{"formula": "CsAsTeO6", "sg": "Imma, no. 74", "xc": "r2SCAN", "shear modulus [GPa]": 105, "Young's modulus [GPa]": 253}
{"formula": "Ag3B5O9", "sg": "P212121, no. 19", "xc": "r2SCAN", "shear modulus [GPa]": 47, "Young's modulus [GPa]": 119}
{"formula": "InZnLa", "sg": "P63mc, no. 186", "xc": "r2SCAN", "shear modulus [GPa]": 41, "Young's modulus [GPa]": 101}
{"formula": "CdPd2Li", "sg": "Fm-3m, no. 225", "xc": "r2SCAN", "shear modulus [GPa]": 31, "Young's modulus [GPa]": 85}
{"formula": "iron disilicide", "sg": "C2/m, no. 12", "xc": "r2SCAN", "shear modulus [GPa]": 107, "Young's modulus [GPa]": 266, "observed": "FeSi2 (Cmce): Young's modulus 205 GPa"}
{"formula": "Ba2ZnTeO6", "sg": "Fm-3m", "xc": "r2SCAN", "shear modulus [GPa]": 60, "Young's modulus [GPa]": 156}
{"formula": "TlRbO", "sg": "C2/m, no. 12", "xc": "r²SCAN+rVV10", "shear modulus [GPa]": 14, "Young's modulus [GPa]": 36}
{"formula": "GdYB4C4", "sg": "I422", "xc": "r2SCAN", "shear modulus [GPa]": 125, "Young's modulus [GPa]": 305}